We ran r²SCAN on monoclinic Li2Mg3Cl8 (space group No. 12) and found that its calculated band gap is 6.30 eV.